First-principles data

At the r2SCAN level, cubic AuInNa2 (space group F-43m, No. 216) shows a lowest principal plasma energy of 6.03 eV, a flat-surface absorptance averaged over the solar spectrum of 31 %, a localised surface plasmon Q factor (−ε1/ε2) for 633 nm light of 1.94, a reflectance R at λ = 633 nm of 77 % and a visible light transmission (VLT) at 10 nm film thickness of 61 %.
At the PBEsol level, orthorhombic B3Cr2 (space group Cmcm, No. 63) (wavelength: 450, thickness: 10) shows a lowest principal plasma energy of 3.01 eV, a reflectance R at λ = 450 nm of 48 %, a localised surface plasmon Q factor (−ε1/ε2) for 450 nm light of 0.00, a CIELAB lightness of 76, an a* (+ red, − green) of 3 and a b* value of 1.
At the r2SCAN level, cubic GeLi3 (space group Fm-3m, No. 225) shows a lowest principal plasma energy of 5.97 eV, a flat-surface absorptance averaged over the solar spectrum of 30 %, a localised surface plasmon Q factor (−ε1/ε2) for 555 nm light of 1.31, a reflectance R at λ = 555 nm of 52 %, a visible light transmission (VLT) at 10 nm film thickness of 90 % and a polarization-dependent reflectance difference (555 nm) of 0 points.
According to PBEsol, monoclinic S5V2 (space group C2/m, No. 12) (wavelength: 633, thickness: 200) has a lowest principal plasma energy of 1.24 eV, an intermediate principal plasma energy normalized to the largest of 0.66, a reflectance R at λ = 633 nm of 40 %, a localised surface plasmon Q factor (−ε1/ε2) for 633 nm light of 0.00, a CIELAB lightness of 69 and an a* (+ red, − green) of 0.00.
At the r2SCAN level, orthorhombic Rh2Ti (space group Pnma, No. 62) (wavelength: 633, thickness: 10) shows a lowest principal plasma energy of 2.10 eV, a reflectance R at λ = 633 nm of 57 %, a localised surface plasmon Q factor (−ε1/ε2) for 633 nm light of 0.00, a CIELAB lightness of 80, an a* (+ red, − green) of 1 and a b* value of -2.
At the r2SCAN level, hexagonal In2MoS4Ta (space group P-6m2, No. 187) shows a lowest principal plasma energy of 0.41 eV, a flat-surface absorptance averaged over the solar spectrum of 50 %, a localised surface plasmon Q factor (−ε1/ε2) for 633 nm light of 0.00, a reflectance R at λ = 633 nm of 24 % and a visible light transmission (VLT) at 10 nm film thickness of 50 %.
At the r2SCAN level, hexagonal CaTl2 (space group P63/mmc, No. 194) (wavelength: 633, thickness: 10) shows a lowest principal plasma energy of 2.72 eV, a reflectance R at λ = 633 nm of 68 %, a localised surface plasmon Q factor (−ε1/ε2) for 633 nm light of 0.25, a CIELAB lightness of 86, an a* (+ red, − green) of 0.00 and a b* value of 1.
According to r2SCAN, hexagonal MoS6SnTa2 (space group P-6m2, No. 187) (wavelength: 633, thickness: 10) has a lowest principal plasma energy of 0.57 eV, a spectral width of the transparent region above the lowest plasmon frequency of 0.00 eV, a reflectance R at λ = 633 nm of 29 %, a localised surface plasmon Q factor (−ε1/ε2) for 633 nm light of 0.00, a CIELAB lightness of 63 and an a* (+ red, − green) of 1.
According to PBEsol, cubic AlIrSi (space group F-43m, No. 216) (wavelength: 633, thickness: 10) has a lowest principal plasma energy of 7.35 eV, an intermediate principal plasma energy normalized to the largest of 1, a reflectance R at λ = 633 nm of 68 %, a localised surface plasmon Q factor (−ε1/ε2) for 633 nm light of 1.33, a CIELAB lightness of 73 and an a* (+ red, − green) of 21.
At the r2SCAN level, hexagonal AgCdLa (space group P-6m2, No. 187) (wavelength: 633, thickness: 10) shows a lowest principal plasma energy of 3.56 eV, a spectral width of the transparent region above the lowest plasmon frequency of 0.00 eV, a reflectance R at λ = 633 nm of 71 %, a localised surface plasmon Q factor (−ε1/ε2) for 633 nm light of 1.01, a CIELAB lightness of 84 and an a* (+ red, − green) of 2.
According to PBEsol, cubic PtTe3Y4 (space group Pm-3m, No. 221) (wavelength: 633, thickness: 10) has a lowest principal plasma energy of 3.63 eV, a reflectance R at λ = 633 nm of 23 %, a localised surface plasmon Q factor (−ε1/ε2) for 633 nm light of 0.00, a CIELAB lightness of 60, an a* (+ red, − green) of -12 and a b* value of -10.
At the PBEsol level, Mg5Hg3Sb (space group P63/mcm) (wavelength: 300, thickness: 10) shows a lowest principal plasma energy of 4.37 eV, an intermediate principal plasma energy normalized to the largest of 0.75, a reflectance R at λ = 300 nm of 78 %, a localised surface plasmon Q factor (−ε1/ε2) for 300 nm light of 2.44, a CIELAB lightness of 92 and an a* (+ red, − green) of -1.